r²SCAN+rVV10 predicts that Ca15Mg6Sb4As2S12 (C2/m) has a modulus of elasticity in shear of 37 GPa and a modulus of elasticity in tension of 90 GPa. r²SCAN+rVV10 gives Rb4CaCl6 (R-3c) a modulus of elasticity in shear of 11 GPa and a modulus of elasticity in tension of 27 GPa.